{"formula": "Ba4PtAu", "sg": "P4/mmm", "xc": "r2SCAN", "lightness (L*)": 72, "CIELAB red-green coordinate a*": 12, "colour coordinate b*": 47, "CIELAB chroma": 48}
{"formula": "HfRhSi2", "sg": "Pnma", "xc": "r2SCAN", "lightness (L*)": 77, "CIELAB red-green coordinate a*": -1, "colour coordinate b*": -2, "CIELAB chroma": 2}
{"formula": "Nb₃B₂", "sg": "P4/mbm, No. 127", "xc": "r2SCAN", "lightness (L*)": 78, "CIELAB red-green coordinate a*": 0.00, "colour coordinate b*": 1, "CIELAB chroma": 1}
{"formula": "Sc₅SbSe₄", "sg": "Immm, No. 71", "xc": "r2SCAN", "lightness (L*)": 54, "CIELAB red-green coordinate a*": 6, "colour coordinate b*": -5, "CIELAB chroma": 7}
{"formula": "ordered Hf₀.₅Zr₀.₅N", "sg": "R3̄m, No. 166", "xc": "r2SCAN", "lightness (L*)": 96, "CIELAB red-green coordinate a*": -2, "colour coordinate b*": 8, "CIELAB chroma": 8}
{"formula": "C36 TiCr₂", "sg": "P6₃/mmc, No. 194", "xc": "r2SCAN", "lightness (L*)": 83, "CIELAB red-green coordinate a*": 1, "colour coordinate b*": 3, "CIELAB chroma": 3}
{"formula": "Mg2Ga8Al", "sg": "P4/mmm", "xc": "r2SCAN", "lightness (L*)": 94, "CIELAB red-green coordinate a*": 1, "colour coordinate b*": 0.00, "CIELAB chroma": 1}
{"formula": "TmCd₂", "sg": "P6/mmm, No. 191", "xc": "r2SCAN", "lightness (L*)": 76, "CIELAB red-green coordinate a*": 8, "colour coordinate b*": 8, "CIELAB chroma": 11}
{"formula": "HfAs₂", "sg": "P4/nmm, No. 129", "xc": "r2SCAN", "lightness (L*)": 78, "CIELAB red-green coordinate a*": -3, "colour coordinate b*": 1, "CIELAB chroma": 3}
{"formula": "LaCuAs₂", "sg": "P4/nmm, No. 129", "xc": "r2SCAN", "lightness (L*)": 69, "CIELAB red-green coordinate a*": 2, "colour coordinate b*": -5, "CIELAB chroma": 5}
{"formula": "Ba2RhC2", "sg": "P-3m1", "xc": "r2SCAN", "lightness (L*)": 69, "CIELAB red-green coordinate a*": -3, "colour coordinate b*": 1, "CIELAB chroma": 4}
{"formula": "Y3SnN", "sg": "Pm-3m", "xc": "r2SCAN", "lightness (L*)": 62, "CIELAB red-green coordinate a*": 16, "colour coordinate b*": -12, "CIELAB chroma": 20}
{"formula": "Ca₂YAu₂", "sg": "P4/mbm, No. 127", "xc": "r2SCAN", "lightness (L*)": 84, "CIELAB red-green coordinate a*": 1, "colour coordinate b*": 3, "CIELAB chroma": 3}
{"formula": "Ba₃Ag₄Al₇", "sg": "C2/m, No. 12", "xc": "r2SCAN", "lightness (L*)": 80, "CIELAB red-green coordinate a*": 0.00, "colour coordinate b*": 0.00, "CIELAB chroma": 0.00}
{"formula": "Y₄RhIr₂", "sg": "R3̄m, No. 166", "xc": "r2SCAN", "lightness (L*)": 77, "CIELAB red-green coordinate a*": 2, "colour coordinate b*": 9, "CIELAB chroma": 9}
{"formula": "Ba₂Ni₃Si₅", "sg": "Ibam, No. 72", "xc": "r2SCAN", "lightness (L*)": 71, "CIELAB red-green coordinate a*": -1, "colour coordinate b*": 3, "CIELAB chroma": 3}